Computed values

formula & symmetry & case & method & remark & ΔHf [eV atom⁻¹] \\
\hline
ordered NbCoSi0.5Ge0.5 & P21/m, #11 & 2/2 superlattice & optB86b-vdW & doubtful: it includes the strain energy of another functional's geometry & -0.60 \\
Nb2NiPt & Pmm2 & 1 + 1 superlattice & revTPSS & doubtful: it includes the strain energy of another functional's geometry & -0.37 \\
TaRh & Pmma & - & DFT-HSE06 & - & -0.59 \\
Ir2SnGe & P-3m1 & 4 + 4 superlattice & PET-OMat-S (machine-learned potential) & - & -0.21 \\
Hf2Ta2WRu & P4/mmm, #123 & 1/1 superlattice & OFR2 & doubtful: it includes the strain energy of another functional's geometry & -0.27 \\
Ba4Cu3Ag3 & P2/m, #10 & 1/1 superlattice & TM & doubtful: it includes the strain energy of another functional's geometry & 0.09 \\
Zr8Rh2CuAg & Pmma & 2 + 2 superlattice & DFT-r2SCAN & - & -0.35 \\
Y10CP & R-3m, #166 & 2/2 superlattice & DFT-PBEsol & - & -0.30 \\